First-principles data

tetragonal Ga4Ir3La2Mg (#115) by GGA-PBEsol → mean density of states in a window of roughly ±0.4 eV centred on E_F 0.667 states/eV per atom
trigonal Co2La9Sn3 (#164), point defect V_La^0 (13-fold site), 28-atom supercell by vdW-DF3-opt1 → mean density of states in a window of roughly ±0.4 eV centred on E_F 0.843 states/eV per atom